We ran HSE06-D3(BJ) on r2SCAN+rVV10 geometries on 4L-MoS₂ (AbA CaC AcA CbC) (bottom-up stacking notation, uppercase anions) (remark: not checked against measurements) and found that its electrostatic potential jump from the vacuum below to the vacuum above is 0.0 mV and its P_2D (out of plane, positive upward) is 0.000 pC/m.
We ran HSE06-D3(BJ) on r2SCAN+rVV10 geometries on the AbC/AcB structure of antiparallel (AP) bilayer SnSe₂ (biaxially strained by -2%, stacking written from the bottom layer up, anion sites capitalized) (remark: not checked against measurements) and found that its electrostatic potential jump from the vacuum below to the vacuum above is 9.1 mV.
When a parallel bilayer of boron phosphide on MoS2 in AbA Bc stacking (registry given bottom first, anions in caps, strained to a shared lattice constant a) is calculated with HSE06-D3(BJ) on r2SCAN+rVV10 geometries (remark: not checked against measurements), the electrostatic potential jump from the vacuum below to the vacuum above is 179.6 mV.
We ran HSE06-D3(BJ) on r2SCAN+rVV10 geometries on a parallel bilayer of MoSi2N4 in AbBcBbA BcCaCcB stacking (sites lettered from the bottom, anions in capitals) (remark: not checked against measurements) and found that its electrostatic potential jump from the vacuum below to the vacuum above is 125.6 mV.